Calculated properties

Zr4Ir2N (Fd-3m); r2SCAN meta-GGA; net magnetization: 0.00 μB/atom
GeNd₅Se₄ (I4/m); r2SCAN meta-GGA; room-temperature resistivity: 26.5 μΩ-cm
LiZnPO4 (Pna21), (100) surface; r2SCAN meta-GGA; surface energy per unit area: 0.68 J/m²
Tm₃Ru₂Ge₃ (thulium ruthenium germanide) (Cmcm), gap: HSE06, wavelength: 365, period: 100, width: 30, height: 150; PBEsol, with independent particles; film RI at 365 nm: 2.76; Im(ñ) of the film at 365 nm: 2.31
Ba2PrGaSe5 (Cmc21); r2SCAN+rVV10; calculated density: 5.41 g/cm³; decomposition energy ΔE_d (compound minus competing phases): 17 meV/atom
Li₂CdTiO₄ (lithium cadmium titanium oxide) (I4̄2m); HSEsol; formation energy: -2.33 eV atom⁻¹
pyroxene-type BiGaO₃; HSE06 hybrid DFT; lattice thermal conductivity along the most conductive direction at 300 K from the Boltzmann transport equation with HSE06: 4.32 W/m·K
UNi8 (I4/mmm); r2SCAN meta-GGA; shear modulus G: 64 GPa; Young modulus: 175 GPa
orthorhombic samarium aluminate; HSE06 hybrid DFT (remark: 4f moments left out); net magnetization: 0.00 μB/atom
Y₂CdGe₂ (yttrium cadmium germanide) (P4/mbm); isotropic Eliashberg theory in r2SCAN; T_c (isotropic Migdal–Eliashberg): 0.0 K
Ba₅Ti₂N₆ (barium titanium nitride) (P1̄); BSE on r2SCAN; N K-edge linear dichroism: 1.91 Mb; E_CBM − E_peak for the first N K-edge XANES peak (BSE): -0.5 eV
LiNi₆Si₄ (lithium nickel silicide) (P6̄m2); r2SCAN meta-GGA; calculated band gap: 0.00 eV
GaAl₄Sb₅ (gallium aluminum antimonide) (Imm2); HSE06 with spin-orbit coupling; HSE06 spin splitting at the conduction band minimum: 4 meV; HSE06 band-gap energy (SOC included): 1.38 eV; VBM spin splitting (HSE06): 0.000 meV; linear-in-k spin-splitting parameter of the valence band edge from HSE06: 0.0304 eV Å; HSE06+SOC band gap indirectness (E_dir − E_g): 0.26 eV; valley splitting energy at the top of the valence band with the HSE06 hybrid functional: 0.000 meV [measured: Al0.8Ga0.2Sb (alloy, F-43m): band gap 1.49 eV (300 K, cast ingot, p-type 8.6e17 to 2.8e18 cm-3, optical)]
zinc-blende ZnS; Boltzmann equation in r2SCAN; ratio of coherence conductivity κ_c to total lattice thermal conductivity κ_L at 300 K (BTE with the r2SCAN functional): 1.08 %; max/min LTC anisotropy at 300 K (DFT-r2SCAN + BTE): 1.00; lattice contribution to the thermal conductivity along the least conducting axis at 300 K, calculated by solving the BTE with the r²SCAN functional: 36.06 W/m·K; mean phonon Γ/ω at 300 K (r2SCAN BTE): 1.78 %; average lattice thermal conductivity at 300 K (r2SCAN): 36.1 W/m·K [measured: thermal conductivity 27 W/(m K) (cubic, single crystal, undoped)]
Ga₂SSi (I4̄2d); r2SCAN meta-GGA; bulk modulus: 69 GPa
V₃MoO₆ (vanadium molybdenum oxide) (R32), (0001) facet; r2SCAN+rVV10; surface energy per unit area: 1.95 J/m²